## monoclinic HfO2 (P21/c), Lu on Hf's site next to Nb on Hf's site, charge -1, spin 1/2, about C1 symmetry, nucleus: Hf with 7 O at 2.06 to 2.25 Å, 3.44 Å from the atom with the most spin
HSE results
remark: hardly checked against measurements for such a metal; the isotropic part lacks core polarization
¹⁷⁷Hf principal hyperfine coupling constant (smallest in magnitude): 7.24 MHz
¹⁷⁷Hf HFC principal value A_ii (second largest in magnitude): 7.65 MHz
hafnium-177 hyperfine interaction tensor eigenvalue farthest from zero: 7.88 MHz